Compound	Symmetry	Theory	Result
SrCaScTaO6	Pc	r²SCAN	density ρ 5.90 g cm⁻³; signed distance to the hull of all other phases (positive above) 10 meV atom⁻¹; cohesive energy 6.78 eV/atom
NaSr3AlAs2Se2 (113)	P2/m	r2SCAN+rVV10	ionization potential (IP) 3.82 eV